At the r2SCAN + Kubo-Greenwood on PBEsol geometries level, randomly placed interstitial H atoms in Ir (Fm-3m) (12.0 per 100 lattice sites, atoms at rest, averaged over directions) (remark: not checked against measurements; spin-orbit coupling, which is left out, would probably raise it) shows a residual resistivity of 2.6 μΩ cm and a residual resistivity per defect concentration of 0.22 μΩ cm per % of sites. According to HSE, a vacant O site with chlorine introduced, located close to where amorphous Al2O3 meets the (001) face of bixbyite In2O3 (1.2 Å into the amorphous Al2O3 from interface 1) (remark: one site in one model) has a net spin moment (charge state +1) of 0.00 μB, a length of the Cl atom's shortest bond, to Al (charge state +1) of 2.211 Å and an intrinsic atomic orbital (IAO) charge of the Cl atom (charge state +1) of -0.17 e. According to PBE0-D3(BJ)//ωB97X-D3(BJ), the unimolecular gas-phase decomposition of Ni(O2CH) to Ni + O2CH (remark: not checked against measurements) has a bond dissociation energy at 0 K of 3.86 eV. At the r2SCAN + Boltzmann transport with a constant mean free path level, PdHg (#198) (r2SCAN structure) (remark: this method missed its lab check) shows an apparent carrier density from the size of the mean Hall coefficient at 295 K of 4.56 ×10²² cm⁻³ and a Hall mobility at 295 K per nm of mean free path of 1.05 cm²/(V s). According to r²SCAN, O interstitial in low-density amorphous InGaZnO4 (5.24 g/cm³) (charge -2, as an oxide ion, with O bonded to Ga at 2.06 Å, Zn at 2.08 Å, In at 2.13 Å, In at 2.21 Å) (remark: a learned potential made the glass) has a highest harmonic wavenumber of the defect's atoms, with the host held of 527 cm-1 and a Bader charge of that O of -1.30 e. According to a collision-limit estimate on CCSD(T)//PBE0-D3(BJ), the gas-phase reaction VMeCl3 → VCl3 + Me (remark: not checked against measurements; the program warned about an electronic state) has a log10 of an upper bound on the high-pressure rate constant in s⁻¹ (200 °C) of -3.9, a log10 of an upper bound on the high-pressure rate constant in s⁻¹ (300 °C) of -0.2 and a log10 of an upper bound on the high-pressure rate constant in s⁻¹ (400 °C) of 2.5. At the DD-r2SCAN level, a C-on-O substitution (C_{O}) in monoclinic HfO2 (#14) (on the O site with 3 Hf neighbours at a mean 2.08 Å, net spin 0 μB at charge +4 and 1 μB at charge +3, in a metastable form at charge +4) (remark: it has rearranged away from the named sites; the host also self-traps holes; such values missed their lab check) shows an emission width at 0 K (hole capture at charge +3) of 0.57 eV. At the transition-state theory on ωB97M-V//r2SCAN+rVV10 level, the ligand transfer F* + Hacac → acac* + HF, which hands acac to a top Al atom (originally bonded to 6 F) on α-AlF3(01-12) at its sixfold site (1.92 nm² cell) (remark: r2SCAN+rVV10 missed its lab check on barriers; a lower path may exist; the barrier may be largely the molecule's release from another site) shows a log10 of the rate constant of crossing the barrier in s⁻¹ (from the adsorbed state, 150 °C) of -12.2, a log10 of the rate constant of crossing the barrier in s⁻¹ (from the adsorbed state, 250 °C) of -7.4 and a log10 of the rate constant of crossing the barrier in s⁻¹ (from the adsorbed state, 350 °C) of -4.2. According to PBEsol on r2SCAN+rVV10 geometries, a shorted capacitor of polar (Pca21) Hf0.5Zr0.5O2 (001) between N-ended MoN(0001) electrodes (8 cation planes thick, ordered alloy, NiAs-type MoN strained to fit the film, abrupt single-domain model, polarization counted from cubic fluorite) (remark: the same calculation in r2SCAN+rVV10 missed its lab check; the electrode is strained by up to 8.1%; an electrode reconstructed; includes any change in the interface's bonding) has a change in the electron barrier on polarization switching (pointing away from the electrode minus toward it) of -0.35 eV. According to CCSD(T)//ωB97X-D3(BJ), the gas-phase dissociative ionization e⁻ + AsH2(SH) → AsH(SH) + H⁺ + 2 e⁻ (remark: not checked against measurements) has a thermochemical threshold energy at 0 K of 16.48 eV. According to RPBE//rev-vdW-DF2, the reaction SiCl* + H* → HCl* + Si* on Si-terminated hexagonal MoSi2(10-11) has an activation barrier from the separately adsorbed reactants of 1.68 eV. At the RPBE//rev-vdW-DF2 level, the (001) surface of PtSi (Pnma) (outer planes as cut: Si/Si/Pt/Pt at depths of 0.0/1.0/1.7/2.3 Å, axes: 5.7 × 3.6 × 6.0 Å) (remark: not checked against measurements) shows a surface energy (at mid-range chemical potentials) of 1.60 J/m2. According to ωB97M-V/SMD//B3LYP-D4 with no outer waters, [Co(CH2N5)(H2O)5]2+ in water (octahedral, quintet, ligand bound by 1 ring N; ligand, in any protonation state: 5-aminotetrazolate) (remark: a ligand is largely a radical, so the oxidation state is only formal) has a HOMO energy of -9.829 eV, a LUMO energy (may be a diffuse state) of -2.794 eV, a continuum solvation energy of -954.1 kJ/mol and a dipole moment (about the center of mass) of 20.70 D. At the HSE level, near-interfacial H_i defect in an a-HfO2/a-In2O3 stack (1.7 Å into the amorphous In2O3 from interface 2, bonded to 1 O at charge +1, bonded to 2 In at charge -1) (remark: one site in one model) shows a net spin moment (charge state +1) of 0.00 μB, a length of the H atom's shortest bond, to O (charge state +1) of 0.994 Å and an intrinsic atomic orbital (IAO) charge of the H atom (charge state +1) of 0.36 e. According to HSE06 on r2SCAN geometries, an O atom (bonded to 2 In and 2 Zn; 2.79 Å from the defect) at interstitial H (charge +1; as a hydroxyl; nearest metals Zn at 2.5 Å, Zn at 2.6 Å, In at 2.8 Å, Zn at 2.9 Å and Zn at 3.0 Å) in amorphous 2:1:2 indium-gallium-zinc oxide (remark: such values missed their lab check; a learned potential made the glass) has a quadrupole coupling C_Q of ¹⁷O of 1.54 MHz. According to HSE06 on r2SCAN geometries, a Ga atom (bonded to 5 O; 3.82 Å from the defect) at an O vacancy holding one H (charge +1; as H on metal; the missing O was bonded to 3 In and 1 Zn; nearest metals Zn at 2.0 Å, In at 2.2 Å, In at 2.5 Å, In at 2.5 Å and In at 3.6 Å) in amorphous 3:1:2 indium-gallium-zinc oxide (remark: such values missed their lab check; a learned potential made the glass) has a quadrupole coupling C_Q of ⁷¹Ga of -14.2 MHz. At the r2SCAN + T-matrix level, a Bi-on-P substitution (Bi_{P}) in zinc-blende InP (neutral) (remark: not checked against measurements) shows a resonant phonon-scattering frequency of 1.2 THz. At the optB88-vdW//rev-vdW-DF2 level, the reaction Si2H6* → 2 SiH3* on Si-terminated ZrSi2(021) (axes c < a < b) (remark: not checked against measurements; a pose with a barely broken bond is lower) shows a reaction energy (each species adsorbed separately) of -1.80 eV. At the HISS + one-dimensional multiphonon theory with HSE06 coupling level, a native Ga interstitial (Ga_{i}) in beta-Ga2O3 (#12) (net spin 1 μB at charge +2 and 0 μB at charge +1) (remark: one charge is never the lowest (negative U); near or past the s-wave limit, so it only shows fast capture; such values missed their lab check badly, and real capture can be far faster) shows a direct multiphonon capture cross-section at 300 K (electron capture at charge +2) of 1e-11 cm². At the GGA-PBEsol level, the rutile phase of TiO2 ((100) film clamped to the lattice of SnO2, space group Pnn2, the ideal rutile cell's axes) (remark: not checked against measurements; undoped rutile TiO2 comes out much too soft) shows a mean polar displacement of Ti along a of 0.000 Å, a mean polar displacement of Ti along b of 0.000 Å and a mean polar displacement of Ti along c of 0.313 Å. At the HSE06//r2SCAN+rVV10 level, a rearranged form of amorphous SiO2 with free OH, after adsorbing 0.7 HCl per nm² (1.45 nm² cell) (remark: a rebuilt layer, which a real surface needn't reach; one patch of a glass that a learned potential made) shows a highest occupied level of the slab's upper half (relative to vacuum) of -9.38 eV and a lowest unoccupied level of the slab's upper half (relative to vacuum) of -1.99 eV. According to r²SCAN, Mo (#229) (in tension along [111], other stresses relaxed) has a strain energy (at 1% tensile strain) of 1.3 meV/atom, a strain energy (at 2.5% tensile strain) of 7.7 meV/atom, a strain energy (at 5% tensile strain) of 29.2 meV/atom, a strain energy (at 7.5% tensile strain) of 61.8 meV/atom, a strain energy (at 10% tensile strain) of 103.2 meV/atom and a strain energy (at 12.5% tensile strain) of 150.6 meV/atom. At the optB88-vdW//rev-vdW-DF2 level, atomic oxygen overlayer on the rhodium (111) surface (1.01 nm² cell) shows a mean formation energy per adsorbate (13.9 per nm², against O2(g)) of -1.52 eV and a mean formation energy per adsorbate (15.9 per nm², against O2(g)) of -1.39 eV. According to RPBE//rev-vdW-DF2, the decomposition of adsorbed Al(acac)I2 to adsorbed AlI2 and an adsorbed acetylacetonate ligand on the Al/Co-terminated (110) surface of CoAl (acac: acetylacetonate) (remark: the program warned about an electronic state; the barrier may be far too high, as the path may not begin at the reactant's lowest pose) has an energy of the transition state relative to the gas-phase reactant of 0.68 eV. At the ωB97X-D3(BJ) level, the SnCl4 + Al(CH3)3 → Sn(CH3)Cl3 + Al(CH3)2Cl TS (ligand exchange, gas phase) (singlet path) shows a Al-Cl distance (forming bond) of 2.49 Å and a Al-Cl Mayer bond order (forming bond) of 0.35. At the r2SCAN+rVV10 level, Y-doped monoclinic ZrO2 (P21/c) with Y on 6.25% of cation sites and charge-compensating vacancies on 1.56% of O sites (clamped to the polar phase's (001) plane at -2% biaxial strain, in its own lowest orientation, one quasi-random Zr30Y2O63 cell) (remark: not checked against measurements) shows an energy relative to the polar Pca21 film of -10.1 meV per formula unit. According to LDA on r2SCAN+rVV10 geometries, a vacuum-separated Hf0.5Zr0.5O2 (100) slab containing 8 cation planes and constructed from the tetragonal structure (space group P42/nmc) (indexed on a 3.6 × 3.6 × 5.2 Å cell, Hf and Zr in alternate planes, with 3 × (O replaced by NH) on each face per 37 Å² cell) (remark: not checked against measurements; it may have no barrier to the lower form; sensitive to the arrangement of H; only metastable) has a magnitude of the difference between its faces' vacuum levels of 0.00 eV. According to LAK + Boltzmann transport, CsCl-type NiAl(110) carrying a lone Ni adsorbate in every surface cell (93 Å² surface cell) (remark: the same calculation in r2SCAN missed its lab check on pure metals) has a diffuseness 1 - p of electron scattering (share of drift momentum lost, 0 if specular) of 0.400, an added resistivity times thickness per surface of a thick film (averaged over current directions) of 5.56 μΩ cm nm, an added resistivity times thickness per surface of a thick film (current along [001]) of 4.38 μΩ cm nm, an added resistivity times thickness per surface of a thick film (current along [1-10]) of 6.74 μΩ cm nm, a diffuse-scattering cross-section per defect of 16.1 Å² and a rise in resistivity times thickness over the clean surface's, scaled to one defect per nm² of 2.25 μΩ cm nm. According to r2SCAN+rVV10, monoclinic (P21/c) HfO2 with Al on 6.25% of the cation sites and compensating vacancies on 1.56% of the O sites (clamped to the polar phase's (001) plane at +3% biaxial strain, in its own lowest orientation, one quasi-random Hf30Al2O63 cell) has a mean Bader charge of Al of 2.59 e, a mean Bader charge of Hf of 2.72 e and a mean Bader charge of O of -1.38 e. According to r2SCAN+rVV10, the 180° domain wall on (100) in polar orthorhombic (Pca21) Hf0.5Zr0.5O2 (with the tetragonal pattern reversed and the polar layers in register, cations ordered in planes that alternate along c, at -2% biaxial strain across the polar axis) has a mean bond length of Hf (inside a domain) of 2.126 Å, a mean bond length of Zr (inside a domain) of 2.142 Å, a mean bond length of Hf (at the wall) of 2.136 Å, a mean bond length of Zr (at the wall) of 2.153 Å, a mean bond length of Hf (at the moving wall's transition state) of 2.116 Å and a mean bond length of Zr (at the moving wall's transition state) of 2.154 Å. According to DLPNO-CCSD(T)/CBS//B3LYP-D4 plus ωB97M-V/SMD solvation with no outer waters and a literature proton hydration energy, the reaction [Pd(NH2OH)(H2O)3]²⁺ ⇌ [Pd(NH2OH)(OH)(H2O)2]⁺ + H⁺ in aqueous solution (ligand, in any protonation state: hydroxylamine) (remark: the same calculation in ωB97M-V/SMD missed its lab check; the method's mean absolute error on like measurements is 4.4 log units) has a pKa at 25 °C of -2.5. According to PBE0-D3(BJ)//ωB97X-D3(BJ), the gas-phase dissociation SiH3(StBu) → SiH3 + StBu (remark: not checked against measurements) has a bond dissociation energy at 0 K of 3.51 eV.